At the SevenNet-l3i5 (machine-learned potential) level, Ta5Au in Cmmm shows a bulk modulus of 194 GPa.
At the DFT-PBEsol level, Ni2CuAl4 in R-3m shows a bulk modulus of 138 GPa.
According to DFT-PBEsol, Fe2MnSnN in P4/mmm (remark: doubtful) has a bulk modulus of 187 GPa.
At the SevenNet-0 (machine-learned potential) level, ordered Mo3Sb0.5As0.5 in Pm-3 shows a bulk modulus of 213 GPa.
At the r2SCAN+D3(BJ) level, Br4ICl3 in Imm2 shows a bulk modulus of 11 GPa.
At the PET-OMat-S (machine-learned potential) level, SnGeSi14C4 in Pm shows a bulk modulus of 99 GPa.
At the DFT-PBEsol level, Co4P4TeSe3 in Pc shows a bulk modulus of 148 GPa.
At the PET-OMAD-S (machine-learned potential) level, Y4Ag2InGa in R-3m shows a bulk modulus of 65 GPa.
At the SevenNet-l3i5 (machine-learned potential) level, Pb2CdS3 in Immm shows a bulk modulus of 60 GPa.
At the PET-OMAD-S (machine-learned potential) level, TaNbC in P3m1 shows a bulk modulus of 209 GPa.
According to DFT-PBEsol, Fe5Al2 in R-3m has a bulk modulus of 180 GPa.
As measured, CaF2 (Fm-3m) has a bulk modulus of 84.5 GPa (adiabatic). According to DFT-PBEsol, CaF2 in Fm-3m has a bulk modulus of 87 GPa.
At the DFT-PBEsol level, CaZn2Sn2 in I4/mmm shows a bulk modulus of 55 GPa.
In the lab, CdSnO3 (phase not stated) shows a bulk modulus of 185 GPa. At the DFT-PBEsol level, cadmium metastannate in R3c shows a bulk modulus of 163 GPa.
At the PET-OMat-S (machine-learned potential) level, RbSc5Te2Se6 in Cm shows a bulk modulus of 34 GPa.
At the DFT-PBEsol level, FeRhS4 in P21/c shows a bulk modulus of 170 GPa.
According to MACE-MPA-0+D3(BJ) (machine-learned potential), K2HgCl4 in C2/m has a bulk modulus of 18 GPa.
At the DFT (r2SCAN) level, MgY2Zn4 in C2/m shows a bulk modulus of 69 GPa.
According to PET-OMat-S (machine-learned potential), BaNiAuP in P4/nmm has a bulk modulus of 63 GPa.
According to PET-OMAD-S (machine-learned potential), In2AlBSb4 in Cm has a bulk modulus of 51 GPa.
At the MACE-MPA-0 (machine-learned potential) level, Ti2TaNbN4 in I4/mmm shows a bulk modulus of 274 GPa.
At the GAM level, InAl3P3Sb in Pm shows a bulk modulus of 64 GPa.
According to PET-OMAD-S (machine-learned potential), Zr4Pt2Pd2AlGa3 in Imm2 has a bulk modulus of 131 GPa.
According to SevenNet-0 (machine-learned potential), Mn4Co8PbSb3 in Pm-3m has a bulk modulus of 184 GPa.